GGA-PBEsol predicts that Co₂ZnSi (P4/mmm, tetragonal) has a bulk modulus B0 of 207 GPa.